Crystal & Symmetry & System & Functional & Work function [eV] \\
\hline
La2Ni2In & P4/mbm & (110) surface, ending in Ni over La2Ni2 & DFT-r2SCAN & 3.62 \\
La2Sc2O5(1 1 0) surface & Imma & LaO-terminated, with O beneath & DFT-r2SCAN & 2.60 \\
Bi3RhO7(1 1 0) surface & C222_1 & terminated by 3 O, with Bi2Rh2 beneath & DFT-r2SCAN & 4.25 \\
Ba3Ge2N2(0 0 1) surface & P2_1/m & Ge-terminated, with Ba beneath & r²SCAN+rVV10 & 2.21 \\